Formula	Case	Method	Remark	Binding energy of F relative to an interstitial F 4.7 Å into the amorphous Si4O5N2, EF at the valence-band maximum of Si (positive = bound) [eV]	F binding energy (positive if bound) relative to interstitial F 4.7 Å into amorphous Si4O5N2, Fermi level at mid-gap of Si [eV]
O vacancy near the Si4O5N2-on-Si(001) interface after F addition to the defect	in the amorphous Si4O5N2, 1.5 Å away from interface 1	DFT-HSE06	one site in one model; not checked against measurements	1.91	0.78